1. Sc-Ta-Fe compound ScTaFe4 in #186: PET-OMat-S (machine-learned potential) E_f -0.21 eV atom⁻¹
2. hafnium titanium selenide (Hf2TiSe6) in #164, +2.4% biaxial strain in the (11-20) plane, other dimensions held: r2SCAN+D3(BJ) (remark: doubtful: the gap is so narrow that the bands may be crossed or inverted) computed minimum direct energy gap 0.252 eV